First-principles data

Compound & Space group & Case & Theory & Remark & Initial-state chemical shift of the hafnium 4f binding energy for one atom 2.6 Å from the centre of the defect, referenced to the perfect lattice [eV] & Initial-state chemical shift of the hafnium 4f binding energy for one atom 2.9 Å from the centre of the defect, referenced to the perfect lattice [eV] & Initial-state chemical shift of the hafnium 4f binding energy for one atom 3.4 Å from the centre of the defect, referenced to the perfect lattice [eV] & Initial-state chemical shift of the hafnium 4f binding energy for one atom 4.5 Å from the centre of the defect, referenced to the perfect lattice [eV] \\
\hline
monoclinic hafnium oxide & #14 & pair made of S substituting for O and Y substituting for Hf (S_O–Y_Hf), defect charge +3, O site with CN = 3, host d(O–Hf) = 2.04–2.14 Å & DFT-r2SCAN & such values missed their lab check, which had only other elements & 0.63 & 0.68 & 0.82 & 0.84 \\